DFT results

- MoF5* on Al-precovered Mo(110), 14.3 Al nm⁻², 1.12 nm² of surface per periodic cell: rev-vdW-DF2 (remark: an adsorbed state may be short-lived; it may split as it lands) shortest Mo-Al distance (adsorbate Mo, surface Al) 2.33 Å, shortest F-Al distance (adsorbate F, surface Al) 1.82 Å, maximum Mo–F bond distance in the adsorbate 2.30 Å